Task: estimate the r2SCAN+D3(BJ) result for Ca₃La (Pm3̄m) (remark: doubtful: it includes the strain energy of another functional's geometry).
Answer: formation energy from the elements 0.11 eV atom⁻¹

Q: What does PET-MAD-S 1.6 (machine-learned potential) give for TaZrCN (P4/mmm)?
A: The formation energy from the elements is -1.25 eV atom⁻¹.

Q: What does revPBE give for Sn₂SiGeO₈ (Immm) (remark: doubtful: it includes the strain energy of another functional's geometry)?
A: The formation energy from the elements is -1.58 eV atom⁻¹.

Q: What does MACE-MPA-0 (machine-learned potential) give for CuSnO₂ (P4mm) (remark: doubtful: it includes the strain energy of another functional's geometry)?
A: The formation energy from the elements is -0.95 eV atom⁻¹.

Q: What does PBE+D3(BJ) give for a 2D slab of MoReS₄ (Pmmn) (1L)?
A: The formation energy from the elements is -0.60 eV atom⁻¹.

Q: What does DFT (LDA) give for HfMoN₂ (P6̄m2) (remark: doubtful: it includes the strain energy of another functional's geometry)?
A: The formation energy from the elements is -1.29 eV atom⁻¹.

Task: estimate the DFT (PBEsol) result for PtAu₂Cu₉ (P3̄m1).
Answer: formation energy from the elements -0.09 eV atom⁻¹

Task: estimate the PBE+D3(BJ) result for ordered BiI₀.₅Br₀.₅ (C2/m).
Answer: formation energy from the elements -0.56 eV atom⁻¹

Task: estimate the DFT (PBEsol) result for MgCdSe2 (R3m).
Answer: formation energy from the elements -0.88 eV atom⁻¹

Task: estimate the DFT (r2SCAN) result for CuGaW₂O₈ (P2).
Answer: formation energy from the elements -2.02 eV atom⁻¹

Q: What does DFT (PBE) give for monoclinic InGaO₃ (C2/m) (remark: doubtful: it includes the strain energy of another functional's geometry)?
A: The formation energy from the elements is -1.64 eV atom⁻¹.

Q: What does SevenNet-0 (machine-learned potential) give for zinc aluminate spinel (Fd3̄m)?
A: The formation energy from the elements is -2.66 eV atom⁻¹.
In the lab, it shows a formation enthalpy of -2071.1 kJ/mol (cubic, 298 K).

Q: What does DFT (LDA) give for Cs₄BaNa₇ (P3̄m1)?
A: The formation energy from the elements is 0.02 eV atom⁻¹.

Q: What does DFT (PBEsol) give for HfZrTi₂Ge₄Si₄ (C2)?
A: The formation energy from the elements is -0.57 eV atom⁻¹.

Q: What does PET-OMat-S (machine-learned potential) give for Ga₂Al₂AsSb₃ (Cm)?
A: The formation energy from the elements is -0.20 eV atom⁻¹.

Task: estimate the DFT (PBEsol) result for LaIr3 (R-3m).
Answer: formation energy from the elements -0.47 eV atom⁻¹